pair of neutral Sb and La atoms in vacuum, vs. Ecm, classical scattering on the repulsive part of V(r), lowest state found / scalar-relativistic MP2 (remark: not checked against measurements; less sure, as one determinant describes the pair poorly) / momentum-transfer cross section (at 1000 eV): 2.15 Å² / momentum-transfer cross section (at 3000 eV): 1.14 Å²